Calculations on the gas-phase dissociative ionization e⁻ + RuBr2(CO) → RuBr2⁺ + CO + 2 e⁻ with r2SCAN-D4//ωB97X-D3(BJ) (remark: not checked against measurements; a ground state's spin is unsure) yield a thermochemical threshold energy at 0 K of 10.83 eV.